- Al4SiO8 [C2/m], aluminum interstitial (Al(i)), in the growth that favours it most: r2SCAN with HSE06 band edges formation energy (E_F = E_g/2) 2.72 eV
- Ba2LaSbO6 [R-3], manganese dopant on an antimony site (Mn(Sb)), in the growth that favours it most: r2SCAN with HSE06 band edges defect formation energy ΔH_D,q (q = +2, E_F = E_V) 0.00 eV, defect formation energy ΔH_D,q (q = +1, E_F = E_V) 0.68 eV, defect formation energy ΔH_D,q (q = 0, E_F = E_V) 1.65 eV, defect formation energy ΔH_D,q (q = -1, E_F = E_V) 2.79 eV
- HfRhPt4 [C2/m]: r²SCAN electric field gradient (EFG) V_zz at hafnium nuclei 6.57 ×10²¹ V/m², modulus of the hafnium nuclear quadrupole coupling e²Qq/h 536 MHz, highest-frequency Hf NQR line 108 MHz
- Ag3ReI2Br6 [C2/m]: r²SCAN Curie point T_c 168 K, T_MFA 226 K, Θ_CW 226 K, magnon bandwidth 88 meV
- Ti-Co-Pd compound Ti6Co5Pd [Immm]: r2SCAN + SOC orbital magnetic moment of palladium with spins along the b axis 0.009 μB
- Ti-Ir-Pt compound TiIrPt2 [P4/mmm]: r²SCAN electric field gradient (EFG) V_zz at iridium nuclei -5.99 ×10²¹ V/m², EFG asymmetry (Ir) 0.00
- HgPdP2O7 [C2/c]: r²SCAN electric field gradient (EFG) V_zz at mercury nuclei -49.0 ×10²¹ V/m², EFG asymmetry (Hg) 0.80, modulus of the mercury nuclear quadrupole coupling e²Qq/h 459 MHz, highest-frequency Hg NQR line 253 MHz
- tantalum manganese boride (TaMnB3) [Cmcm]: r2SCAN + SOC MAE/V 1.21 MJ/m³, magnetic anisotropy energy (MAE) 0.34 meV per magnetic atom
- V-Co-Ni compound VCoNi [Cmcm]: r²SCAN min. magnon speed 15 km/s
- monolayer BiOBr on PdTe2: r2SCAN+rVV10 with HSE06 band edges (remark: this method failed a lab check: a barrier's change between two contacts, against spectra) Schottky barrier Φ_n -0.171 eV
- SrLaMgTaO6 [Pc], calcium dopant on a lanthanum site (Ca(La)), in the growth that favours it most: r2SCAN with HSE06 band edges defect formation energy ΔH_D,q (q = 0, E_F = E_V) 1.52 eV
- grossite (CaAl4O7), gadolinium dopant on a calcium site (Gd(Ca)), in the growth that favours it most: r2SCAN with HSE06 band edges formation energy (E_F = E_g/2) -0.93 eV
- NiIrSbO6 [P4_2nm]: r2SCAN+U theoretical SOC-corrected band gap 0.58 eV
- Y2IrCu [P21/m]: r²SCAN electric field gradient (EFG) V_zz at iridium nuclei 12.8 ×10²¹ V/m², EFG asymmetry (Ir) 0.03, modulus of the iridium nuclear quadrupole coupling e²Qq/h 253 MHz, highest-frequency Ir NQR line 127 MHz
- Cu-Au-Zn compound CuAuZn5 [Imma]: r²SCAN EFG asymmetry (Cu) 0.09, electric field gradient (EFG) V_zz at gold nuclei -11.6 ×10²¹ V/m², EFG asymmetry (Au) 0.12
- orthorhombic ZnSb, hydrogen at an interstitial site (H(i)): HSE (1+/1-) thermodynamic transition level above the valence band edge 0.23 eV, (1+/1-) thermodynamic transition level below the conduction band edge 0.39 eV